Rb2NaOsO6 (Fmm2), (010) surface / learned potential, on a structure that it relaxed and DFT didn't / adsorption energy of H by a learned potential, on a structure that it relaxed and DFT didn't: -2.74 eV